Simulation summary

At the HSEsol level, Bi incorporated on the Te sublattice (next to 1 Cd and 3 Hg) in Cd2HgSTe2 [P3m1] (1 in 8) shows a calculated energy gap between occupied and unoccupied states of 0.000 eV. At the PBEsol level, Zn2BVAs4 [I-4] shows a calculated energy gap between occupied and unoccupied states of 0.000 eV.